With AM05, we obtain for CsLiTeO₄ (F4̄3m, cubic) a V/N of 22.7 A^3/atom.
Calculations on V₂Al₂Zn (P1̄, triclinic) with PBEsol yield a V/N of 14.0 A^3/atom.
Calculations on Sr2CdBi2 (Cmc21) with optB88-vdW yield a V/N of 36.1 A^3/atom.
With r2SCAN, we obtain for Mg2LaPtGa (I4mm) a V/N of 22.1 A^3/atom.
With Stillinger-Weber (force field), we obtain for ordered Hg₀.₈Zn₀.₂S₀.₆Se₀.₄ (R3m, rhombohedral) a V/N of 25.2 A^3/atom.
Calculations on LiAlI₄ (I4̄, tetragonal) (-0.5% biaxial strain in the (100) plane) with TM (remark: doubtful: the cell may not be fully relaxed) yield a V/N of 37.6 A^3/atom.
Calculations on Cd3HgSeTe3 (Pmm2) with PET-OMAD-S (machine-learned potential) yield a V/N of 32.7 A^3/atom.
Calculations on Si5Se7 (C2/m) with PBEsol yield a V/N of 20.5 A^3/atom.
Calculations on Cs₂AlVTe₄ (C2, monoclinic) with HSE12s yield a V/N of 43.0 A^3/atom.
With PBE0-1/3, we obtain for Ba₂RhTaO₆ (Fm3̄m, cubic) a V/N of 13.1 A^3/atom.
Calculations on NbRhCu4 (F-43m) (at 9 GPa) with r2SCAN yield a V/N of 12.2 A^3/atom.
With LDA, we obtain for ordered In₀.₇₅Ga₀.₂₅P₀.₅As₀.₅ (Amm2, orthorhombic) a V/N of 25.1 A^3/atom.
Calculations on B₂Al₂NAs₃ (C2, monoclinic) with PBEsol yield a V/N of 14.6 A^3/atom.
With SevenNet-0 (machine-learned potential), we obtain for CdBi₂HfO₆ (R3, rhombohedral) a V/N of 15.1 A^3/atom.
With PET-OMat-S (machine-learned potential), we obtain for ScNb₂Mn₃ (P4/mmm, tetragonal) a V/N of 14.9 A^3/atom.
With GFN1-xTB (tight binding), we obtain for ordered In₀.₅Ga₀.₅P₀.₅As₀.₅ (P3m1, trigonal) (-1.6% biaxial strain in the (10-10) plane) a V/N of 24.0 A^3/atom.